First-principles data

Ag-site Zn (ZnAg) in Ag3CrSe4 (space group P-43m, #215) (1 in 12) was studied in GGA-PBEsol, where its substitutional energy equals -1.20 eV.

GaZnMg(11-20) surface (space group P-6m2, #187) (8.7 Å film) was studied in HSEsol, where its calculated bandgap equals 0.00 eV.

The (110) surface of PrGeSi (space group Imma) (4.3 Å film) was studied in GGA-PBEsol (remark: doubtful), where its workfunction equals 3.56 eV.

Within r²SCAN, the neutral In vacancy (VIn) (6-fold site) in In4Mg6Ca (space group P-6m2, #187) (33-atom cell) is found to have an average nearest-neighbor outward relaxation at the defect site of -0.092 angstrom and a maximum host-atom displacement Δr_max of 0.282 angstrom.

Within PET-OMat-S (machine-learned potential), ordered Ba0.8Ca0.2Te(11-20) surface (space group R-3m, #166) (7.2 Å film) is found to have a surface energy σ of 0.51 J/m^2.

Al4Pt2Co (space group R-3m, #166) was studied in GGA-PBEsol, where its lowest zone-center optical phonon frequency (negative if imaginary) equals 80.64 1/cm.

Sb2Te5 (space group C2/m, #12) was studied in HSE06+D3(BJ), where its formation enthalpy equals 0.06 eV/atom.

Within MVS, a two-dimensional structure of LiO2Cl (space group P4_2/ncm, #138) (3 layers) is found to have an E_vac − E_VBM of 4.97 eV.

Within HSE06, the (311) surface of L12 Fe3Pt (space group Pm-3m) (5.5 Å film) (remark: doubtful: it includes the strain energy of another functional's geometry) is found to have a surface energy σ of 1.84 J/m^2.

Within HSE06, As-site S (SAs) (site 1 of 5) in GaIn5As5Sb (space group Cm, #8) (1 in 15) is found to have a calculated maximum gap around the Fermi energy of 0.242 eV and a calculated HOMO-LUMO energy gap ΔEHL of 0.000 eV.

Within GGA-PBEsol, the neutral Ir vacancy (VIr) in RhIrTa (space group P6_3/mmc, #194) (36-atom cell) is found to have a density of states N(E) averaged over approximately EF ± 0.4 eV of 0.578 states/eV per atom.

Within HISS, Al2CuRu3(11-20) surface (space group P-3m1, #164) (6.3 Å film) is found to have a workfunction of 4.66 eV.